{"compound": "ZrNi4Zn", "space_group": "F-43m", "system": "neutral missing Zr atom (V_Zr), 24-atom cell", "method": "GGA-PBE", "density of electronic states g(E) within roughly 0.4 eV on either side of the Fermi level [states/eV per atom]": 0.754}
{"compound": "gamma-titanium aluminide (110) surface", "system": "12.0 Å film", "method": "DFT-LDA", "work function [eV]": 4.16}
{"compound": "SnCuO2", "space_group": "P4mm", "system": "two-dimensional crystal, 1 layer", "method": "vdW-DF-cx", "calculated energy band gap [eV]": 0.00}
{"compound": "HfTiN2 (010) surface", "space_group": "Pmmn", "system": "8.8 Å film", "method": "GGA-PBE", "specific surface energy [J m⁻²]": 1.41}
{"compound": "Ir3Ni2", "space_group": "C2/m", "system": "(100) surface, 7.5 Å film", "method": "DFT-LDA", "calculated energy band gap [eV]": 0.00}
{"compound": "Zr3HfSe8", "space_group": "Pmm2", "system": "sheet, 1 layer", "method": "HSE06@PBE", "calculated energy band gap [eV]": 1.84}
{"compound": "ScGa2AlO6", "space_group": "R3", "system": "Ge substituting for Al, 1 in 4", "method": "r2SCAN meta-GGA", "calculated max. energy gap near E_F [eV]": 3.934, "calculated occupied-unoccupied gap [eV]": 0.000}
{"compound": "Sr3Zr3Mg2", "space_group": "P-4m2", "system": "neutral missing Mg atom (V_Mg) (8-fold site), 32-atom cell, from the pure elements", "method": "GGA-PBE", "E_form [eV]": 1.20}
{"compound": "γ′-Cu3Al (100) surface", "system": "8.5 Å film", "method": "r2SCAN meta-GGA", "density of electronic states g(E) within roughly 0.2 eV on either side of the Fermi level [states/eV per atom]": 0.372}
{"compound": "PtCoAl (100) surface", "space_group": "I4mm", "system": "5.5 Å film", "method": "GGA-PBEsol", "specific surface energy [J m⁻²]": 1.92}
{"compound": "SiC7", "space_group": "P-43m", "method": "MACE-MPA-0 (machine-learned potential)", "K_0 [GPa]": 268}
{"compound": "LaSc", "space_group": "P4/mmm", "method": "GGA-PBEsol", "density of electronic states g(E) within roughly 0.4 eV on either side of the Fermi level [states/eV per atom]": 1.331}
{"compound": "InGa3Se2S2", "space_group": "P3m1", "method": "PBE+D3(BJ)", "remark": "doubtful", "calculated density [g/cm³]": 4.678}
{"compound": "Sb2SeTe2", "space_group": "R3m", "system": "sheet, 1 layer", "method": "HSE06@PBE", "remark": "doubtful", "ionization potential [eV]": 4.99}
{"compound": "LaTaO4", "space_group": "Cmc21", "system": "(010) surface, 7.5 Å film", "method": "GGA-PBE", "calculated energy band gap [eV]": 3.31}
{"compound": "CaN2", "space_group": "I4/mmm", "method": "r²SCAN+D4", "density of electronic states g(E) within roughly 0.2 eV on either side of the Fermi level [states/eV per atom]": 0.426, "⟨v_F⟩ [10⁵ m/s]": 5.679}
{"compound": "Pb3CdSe4", "space_group": "R-3m", "system": "substitutional In impurity at the Pb site (In_Pb) (site 1 of 2), 1 in 12", "method": "r2SCAN meta-GGA", "remark": "doubtful: it includes the strain energy of another functional's geometry", "substitutional energy [eV]": 0.62}
{"compound": "ZnHgTe2 (11-20) surface", "space_group": "R3m", "system": "11.3 Å film", "method": "r²SCAN+rVV10", "remark": "doubtful: it includes the strain energy of another functional's geometry", "specific surface energy [J m⁻²]": 0.30}
{"compound": "TaNbP2 (100) surface", "space_group": "Imm2", "system": "6.6 Å film", "method": "r2SCAN meta-GGA", "specific surface energy [J m⁻²]": 2.78}
{"compound": "Au5Sb", "space_group": "R32", "system": "neutral missing Au atom (V_Au) (next to 9 Au and 3 Sb), 24-atom cell, Sb-rich", "method": "GGA-PBEsol", "E_form [eV]": 0.17}
{"compound": "tetragonal TlSe", "space_group": "I4/mcm", "system": "(101) surface, 5.4 Å film", "method": "GGA-PBE", "ionization potential [eV]": 5.39}
{"compound": "LiCuO", "space_group": "I4/mmm", "system": "Cd substituting for Li, 1 in 12", "method": "GGA-PBE", "substitutional energy [eV]": 2.78}
{"compound": "SbInSeTe2", "space_group": "R3m", "system": "sheet, 1 layer", "method": "r²SCAN+D3(BJ)", "remark": "doubtful", "ionization potential [eV]": 4.96}
{"compound": "LaYTa2O8", "space_group": "P2", "method": "MACE-MPA-0 (machine-learned potential)", "average volume per atom [Å³ per atom]": 13.4}